| compound | functional | remark | n-SBH [eV] | p-SBH [eV] |
|---|---|---|---|---|
| VNi₂ on top of CdS(0001̄) | r2SCAN with HSE06 band edges | this method failed its lab check | 0.52 | 1.64 |
| P63/mmc Ta2GaC(0001) on R-3m RbNdS2(0001) | r2SCAN+rVV10 with HSE06 band edges | this method failed a lab check: a barrier's change between two metals on one substrate; 4f levels left out | 2.75 | 0.32 |
| HfSi₂ on top of Si(110), with segregated Be | r2SCAN with HSE06 band edges | this method failed its lab check | 0.53 | 0.59 |
| Ti5Si3 on c-BN(110) | r2SCAN with HSE06 band edges | this method failed its lab check | 3.12 | 2.66 |